Calculated properties

| crystal | symmetry | system | functional | remark | E$_{vac}$ − E$_F$ [eV] |
|---|---|---|---|---|---|
| TiAl6 | C2/m | (100) surface, 4.7 Å film | PBEsol | - | 4.0 |
| Al$_3$Ru$_2$ | I4/mmm | (101) slab, 12.0 Å thick layer | r²SCAN | - | 3.9 |
| ε-FeSi | P213 | (001) surface, 8.8 Å film | WC | doubtful | 4.5 |
| Ru$_4$Nb$_3$Ta | P4/mmm | (110) slab, 10.7 Å thick layer | r²SCAN | - | 4.5 |
| tetragonal Heusler SnRh$_2$Fe | - | (100) slab, 4.1 Å thick layer | PBEsol+SOC | - | 4.7 |
| Ta3Mo5 | I4mm | (100) surface, 11.2 Å film | PBEsol | - | 4.6 |
| Zn$_2$Ni$_2$Ge | - | (10-10)-oriented slab, with a thickness of about 14 Å, orientation given in the ordered crystal's own axes | HSE06 | - | 4.4 |
| Ba2YS3 | - | (10-10) film, about 14 Å thick (on the ordered crystal's own axes), with Ca for the outermost Ba | HSE12s+SOC | - | 3.4 |